Compound  System  Theory  Remark  Result
an O vacancy near the interface of amorphous Al2O3 on amorphous InGaZn4O7  0.2 Å into the amorphous Al2O3 from interface 1  HISS  one site in one model; a metastable level in HSE06; a nearby site is lower; a lower state of another sort isn't counted; a lower structure may be missing; the same calculation in HSE06 missed its lab check  defect level (+2/+1) above E<sub>V</sub> of a-InGaZn<sub>4</sub>O<sub>7</sub> 3.36 eV
an O vacancy near the interface of amorphous HfO2 on amorphous InGaZn4O7  5.1 Å into the amorphous InGaZn4O7 from interface 2, at a site bonded to 2 Ga + 2 Zn  HISS  one site in one model; one charge is only metastable; the glass itself may hold the carrier; the defect moves or rebonds away from this site; a lower structure may be missing; the same calculation in HSE06 missed its lab check  defect level (+2/0) above E<sub>V</sub> of a-InGaZn<sub>4</sub>O<sub>7</sub> 3.74 eV